crystal & symmetry & system & functional & theoretical electronic band gap [eV] \\
\hline
RuMn₄Nb₅ & P4/mmm & (110) face, 4.3 Å thick film & PBEsol+DMFT & 0.0 \\